Calculated properties

amorphous InGaZnO4 of low density (4.75 g/cm³), O atom (bonded to 1 In and 2 Ga; 2.98 Å from the defect) at an O vacancy with one H 4.3 Å away (charge +1; as H on metal; the missing O was bonded to 2 In and 1 Ga; the metals nearest to the vacant site are Ga at 1.9 Å, In at 2.4 Å, In at 2.9 Å, Zn at 3.3 Å and Zn at 4.0 Å) / DFT (r2SCAN) (remark: not checked against measurements; a learned potential made the glass; without the cell's charged background, about 0.2 eV higher per unit of positive charge; with the core hole its sign may differ) / initial-state O 1s binding-energy shift (relative to its element's mean in the defect-free film) 0.34 eV / initial-state O 1s binding-energy shift (relative to the same atom without the defect) 0.52 eV
α-cristobalite SiO$_{2}$(101) slab bearing 4.9 single silanols (≡Si-OH) per square nanometer of surface, band of the Mo-Cl stretch of Cl bonded to Mo (mixed with the Mo-S stretch of SH bonded to Mo; one mode per cell) at the reacting site after the step O-MoOCl3* + H2S → O-MoOCl2(SH)* + HCl (earlier: MoOCl4 binds at O-H and loses Cl as HCl), 1.6 nm² cell / rev-vdW-DF2 (remark: not checked against measurements; the product may have lower forms; less sure, as it couples to atoms that were held) / infrared intensity (per cell, field normal to the surface) 0.1 km/mol
bare WC(0001), ending in W, ordered monolayer of the thiol C8H18S (R-SH → RS* + ½ H2, R = octyl), 3.9 molecules per nm², 2 per cell / optB88-vdW on rev-vdW-DF2 geometries (remark: this kind of calculation missed its lab check; such changes were mostly too negative; noisy by about 0.05 eV) / change in work function on coating -2.14 eV
gaseous SO2F2, name: sulfuryl fluoride / G0W0@ωB97X-D3(BJ)//ωB97X-D3(BJ) (remark: not checked against measurements) / binding energy of occupied level 10 (counted from the highest, with levels of like energy grouped) 21.9 eV / binding energy of occupied level 11 (counted from the highest, with levels of like energy grouped) 24.2 eV / binding energy of occupied level 12 (counted from the highest, with levels of like energy grouped) 33.9 eV / binding energy of occupied level 13 (counted from the highest, with levels of like energy grouped) 35.7 eV / binding energy of occupied level 14 (counted from the highest, with levels of like energy grouped) 40.3 eV